* MoTaS3Te (P2/m), two-dimensional structure, 2 monolayers: MS0 electron work function 5.9 eV
* MnZrGe, thin (001)-oriented layer, film thickness ~14 Å, plane indexed on the ordered lattice, Hf replacing the outermost Zr atoms: DFT-PBEsol electron work function 3.6 eV